First-principles data

GGA-PBEsol run on baddeleyite (zirconium(IV) oxide), C_O defect, three-coordinate oxygen site, defect charge -2 finished: nearest-neighbor C–O distance = 2.66 angstrom, radial force constant of the shortest C–O pair = 4.4 eV/Å², d(C–O) for the 2nd closest O atom = 2.71 angstrom, bond-stretching force constant between carbon and its 2nd closest oxygen atom = 4.3 eV/Å²